Formula	Space group	Case	Method	Result
SnHg₃F₆	Pa3̄, no. 205	-	DFT-r2SCAN	computed Kane energy parameter of the lowest vertical band-to-band transition 1.18 eV
Sn₂KCsP₂	P6₃/mmc, no. 194	-	DFT-r2SCAN	computed Kane energy parameter of the lowest vertical band-to-band transition 1.56 eV
Si₆ICl₂	C2/m, no. 12	-	r²SCAN+rVV10	computed Kane energy parameter of the lowest vertical band-to-band transition 0.00 eV
Cd₂BF₄As	P2₁2₁2₁, no. 19	-	r²SCAN+rVV10	computed Kane energy parameter of the lowest vertical band-to-band transition 1.99 eV
titanium(IV) sulfide	R3̄m, no. 166	-	r²SCAN+rVV10	computed Kane energy parameter of the lowest vertical band-to-band transition 2.04 eV; computed blueshift of the optical absorption onset from the electronic band gap 0.44 eV
scandium oxybromide	Pmmn, no. 59	-	r²SCAN+rVV10	computed Kane energy parameter of the lowest vertical band-to-band transition 0.21 eV
cubic CsSnBr3	Pm-3m	-	r²SCAN+rVV10	computed Kane energy parameter of the lowest vertical band-to-band transition 10.53 eV
arsenic(V) oxide	P2₁2₁2₁, no. 19	-	r²SCAN+rVV10	computed Kane energy parameter of the lowest vertical band-to-band transition 0.00 eV
KSbB₂O₆	R3̄, no. 148	gap: HSE06, wavelength: 589, thickness: 500	DFT-r2SCAN	computed Kane energy parameter of the lowest vertical band-to-band transition 2.34 eV
niobium pentabromide	C2/m, no. 12	-	r²SCAN+D4	computed Kane energy parameter of the lowest vertical band-to-band transition 0.00 eV
RbGeBr3	R3m	-	r²SCAN+rVV10	computed Kane energy parameter of the lowest vertical band-to-band transition 3.52 eV
vacancy-ordered double perovskite Rb2PdBr6	Fm-3m	-	DFT-r2SCAN	computed Kane energy parameter of the lowest vertical band-to-band transition 0.00 eV
SnSr₃Te₄	Fmm2, no. 42	-	r²SCAN+rVV10	computed Kane energy parameter of the lowest vertical band-to-band transition 3.15 eV
Sr2MgWO6	I4/m	-	DFT-r2SCAN	computed Kane energy parameter of the lowest vertical band-to-band transition 0.00 eV
SnCuSbSe₃	Pmn2₁, no. 31	-	DFT-r2SCAN	computed Kane energy parameter of the lowest vertical band-to-band transition 0.00 eV
GaMgCaP₂	R3̄m, no. 166	-	r²SCAN+rVV10	computed Kane energy parameter of the lowest vertical band-to-band transition 0.77 eV; computed blueshift of the optical absorption onset from the electronic band gap 0.80 eV
Pd₃Nb₂Se₈	Pbam, no. 55	-	DFT-r2SCAN	computed Kane energy parameter of the lowest vertical band-to-band transition 0.58 eV
Ca3PN	Pnma	-	r²SCAN+rVV10	computed Kane energy parameter of the lowest vertical band-to-band transition 0.47 eV
Ba3CaMoO7	P2/m	-	DFT-r2SCAN	computed Kane energy parameter of the lowest vertical band-to-band transition 0.02 eV
GaInHgSe₂	Pmn2₁, no. 31	-	r²SCAN+rVV10	computed Kane energy parameter of the lowest vertical band-to-band transition 2.27 eV
Ca3Ti2ON4	Immm	-	r²SCAN+rVV10	computed Kane energy parameter of the lowest vertical band-to-band transition 0.94 eV
In3AsSe3	Amm2	gap: HSE06, wavelength: 589, thickness: 500	DFT-r2SCAN	computed Kane energy parameter of the lowest vertical band-to-band transition 0.55 eV
Mg₄KAs₃	R3̄m, no. 166	gap: HSE06, wavelength: 589, thickness: 500	DFT-PBE	computed Kane energy parameter of the lowest vertical band-to-band transition 2.01 eV
HfRaS₃	I4/mcm, no. 140	gap: HSE06, wavelength: 589, thickness: 500	r²SCAN+rVV10	computed Kane energy parameter of the lowest vertical band-to-band transition 0.01 eV